{"formula": "Sc2CH2", "sg": "No. 164", "case": "lattice fixed to that of Sc2CF2", "xc": "HISS", "calculated band gap [eV]": 0.7}
{"formula": "LuSc3S4F4", "sg": "No. 107", "case": "+1.5% biaxial strain parallel to (110)", "xc": "HISS+SOC", "calculated band gap [eV]": 2.1}
{"formula": "Na6In2As3P", "sg": "Cm", "xc": "DSH", "calculated band gap [eV]": 1.4}
{"formula": "LuGaF6 (lutetium gallium fluoride)", "sg": "No. 148", "xc": "DFT-PBEsol", "calculated band gap [eV]": 6.0}
{"formula": "Li2SnF6 (lithium tin fluoride)", "sg": "No. 162", "xc": "DFT-PBEsol", "calculated band gap [eV]": 5.2}
{"formula": "YScO2S", "sg": "No. 99", "xc": "DFT-r2SCAN", "calculated band gap [eV]": 3.6}
{"formula": "TiPd7 intermetallic", "sg": "No. 225", "case": "+3% biaxial strain parallel to (001)", "xc": "DFT-r2SCAN", "calculated band gap [eV]": 0.0}
{"formula": "WC-type MoN", "sg": "P-6m2", "xc": "LDA (VWN)", "calculated band gap [eV]": 0.0, "measured": "MoN (hexagonal, ordered, P63mc): band gap 0 eV (a metal, no gap)"}
{"formula": "VMoSi2Ge2", "sg": "Cm", "xc": "DFT-PBEsol", "calculated band gap [eV]": 0.0}
{"formula": "Al4N3Sb", "sg": "Pm", "xc": "DFT-HSE06", "calculated band gap [eV]": 0.0}
{"formula": "Al3As2Sb", "sg": "No. 157", "case": "lattice fixed to that of Ga3As2Sb", "xc": "r2SCAN0", "calculated band gap [eV]": 2.6}
{"formula": "BaMg2O3 (barium magnesium oxide)", "sg": "No. 71", "case": "under an applied pressure of 2 GPa", "xc": "PBEsol+D3", "calculated band gap [eV]": 3.1}